Computed values

With DFT (PBEsol), we obtain for substitutional fluorine on the sulfur site (site 1 of 2) in BaSr₂S₃ (Immm, no. 71) (1 in 15) a ΔE_sub of -1.0 eV.
With r2SCAN meta-GGA, we obtain for substitutional chromium on the zinc site in stannite-type Cu₂ZnGeTe₄ (1 in 4) a ΔE_sub of 0.8 eV.
Calculations on substitutional iodine on the selenium site in ordered Bi₂Se₀.₅S₀.₅ (P3̄m1, no. 164) (1 in 6) with BLYP (remark: doubtful: it includes the strain energy of another functional's geometry) yield a ΔE_sub of -0.9 eV.
With r2SCAN meta-GGA, we obtain for substitutional indium on the palladium site in PdF₂ (Pa3̄, no. 205) (1 in 8) (remark: doubtful) a ΔE_sub of -4.4 eV.
With MACE-MPA-0 (machine-learned potential), we obtain for substitutional phosphorus on the oxygen site (site 2 of 3) in Ca₃TeO₆ (P2₁/c, no. 14) (1 in 24) a ΔE_sub of 6.0 eV.
Calculations on Bi substituting for Ni in L12 PtNi3 (Pm-3m) (1 in 24) with r2SCAN meta-GGA (remark: doubtful) yield a ΔE_sub of 1.5 eV.
Calculations on substitutional ruthenium on the iridium site in LaIrO₄ (P2₁/c, no. 14) (1 in 4) with r2SCAN meta-GGA (remark: doubtful: the cells may be in different spin or electronic states, so their differences needn't come from the stated change) yield a ΔE_sub of -1.7 eV.
Calculations on Zn substituting for Al in Sc5In2Al (Fmmm) (1 in 4) with MACE-MPA-0 (machine-learned potential) (remark: doubtful: it relaxed to a cell whose proportions differ from the given one's by over 8%) yield a ΔE_sub of 0.5 eV.
With r²SCAN+rVV10, we obtain for substitutional selenium on the arsenic site (next to 3 Al and 1 In) in In₅Al₃As₂Sb₆ (Pm, no. 6) (1 in 4) (remark: doubtful) a ΔE_sub of 0.2 eV.
Calculations on Sc substituting for Ca (site 3 of 3) in CaGeO3 wollastonite (P-1) (1 in 6) with GAM (remark: doubtful: it includes the strain energy of another functional's geometry) yield a ΔE_sub of 1.4 eV.
Calculations on substitutional lead on the tin site in zeta′-Au₅Sn (1 in 4) with rev-vdW-DF2 (remark: doubtful: it includes the strain energy of another functional's geometry) yield a ΔE_sub of 0.4 eV.
With SevenNet-l3i5 (machine-learned potential), we obtain for substitutional nitrogen on the oxygen site in Hg₅O₄Cl₂ (Ibam, no. 72) (1 in 16) a ΔE_sub of 3.0 eV.
With HSE06 hybrid DFT, we obtain for Mg substituting for Sc (11-fold site) in Sc4Pt2Zn (R-3m) (1 in 16) a ΔE_sub of 0.3 eV.
Calculations on substitutional iron on the chromium site (site 2 of 2) in Cr₃C₂ (Cmcm, no. 63) (1 in 18) with PET-OMat-S (machine-learned potential) yield a ΔE_sub of 0.7 eV.
With DFT (PBEsol), we obtain for Ag substituting for Ta in B-Ta2O5 (C2/c) (1 in 8) a ΔE_sub of 12.8 eV.
Calculations on Mg substituting for Ga (site 1 of 2) in Ga2Al3P3Sb2 (Cm) (1 in 6) with DFT (PBEsol) yield a ΔE_sub of 0.0 eV.
Calculations on substitutional manganese on the iron site in FePt₂Ni (P4mm, no. 99) (1 in 8) with DFT (PBEsol) yield a ΔE_sub of 0.0 eV.
Calculations on In substituting for Sn (site 2 of 4) in Sn4SiGe5 (Cm) (1 in 12) with HSE06 hybrid DFT yield a ΔE_sub of 0.3 eV.
Calculations on substitutional barium on the calcium site in Ca₄Bi₆O₁₃ (Pm, no. 6) (1 in 8) with vdW-DF3-opt1 yield a ΔE_sub of 1.0 eV.
Calculations on substitutional phosphorus on the tellurium site in AgCd₂AlTe₄ (I4̄2m, no. 121) (1 in 16) with DFT (PBEsol) yield a ΔE_sub of 1.2 eV.
With DFT (PBEsol), we obtain for substitutional arsenic on the silicon site in CaZn₂Si₂ (I4/mmm, no. 139) (1 in 10) a ΔE_sub of 0.1 eV.
With rVV10, we obtain for substitutional gallium on the platinum site (next to 3 Se and 3 Te) in ordered PtSe₁.₂Te₀.₈ (P3̄m1, no. 164) (1 in 20) a ΔE_sub of 0.0 eV.
Calculations on substitutional potassium on the strontium site (10-fold site) in SrRuO₃ (C222₁, no. 20) (1 in 8) with r2SCAN meta-GGA yield a ΔE_sub of 3.1 eV.
Calculations on substitutional titanium on the niobium site in HfNb₂Mo₃ (P4/mmm, no. 123) (1 in 8) with PET-OMat-S (machine-learned potential) yield a ΔE_sub of 0.1 eV.
With DFT (PBEsol), we obtain for substitutional bismuth on the antimony site in In₃GaAs₂Sb₂ (Pmm2, no. 25) (1 in 8) a ΔE_sub of 0.4 eV.
Calculations on substitutional silicon on the gallium site (site 2 of 2) in InGa₂Al₃Sb₆ (Cm, no. 8) (1 in 6) with PBEsol+D3(BJ) (remark: doubtful: it includes the strain energy of another functional's geometry) yield a ΔE_sub of 1.1 eV.
With DFT (PBEsol), we obtain for substitutional rhodium on the silicon site in Cr3Si-type Mo₃Si (1 in 8) a ΔE_sub of 1.4 eV.
With DFT (PBEsol), we obtain for substitutional sodium on the zirconium site in HfZrAg (I4mm, no. 107) (1 in 9) a ΔE_sub of 2.0 eV.
With PET-OMat-S (machine-learned potential), we obtain for substitutional sulfur on the selenium site in Cs₂NbSeCl₅ (I4mm, no. 107) (1 in 4) a ΔE_sub of -0.3 eV.
Calculations on substitutional copper on the palladium site (site 3 of 7) in Fe₃Pd₁₃ (Amm2, no. 38) (1 in 26) with DFT (PBEsol) yield a ΔE_sub of 0.0 eV.
Calculations on Te substituting for S in NiAs-type NbS (P63/mmc) (1 in 18) with r²SCAN+SOC yield a ΔE_sub of 2.4 eV.
With r²SCAN+rVV10, we obtain for substitutional germanium on the indium site in Mg₂AgInTe₄ (I4̄2m, no. 121) (1 in 4) (remark: doubtful: it includes the strain energy of another functional's geometry) a ΔE_sub of 1.7 eV.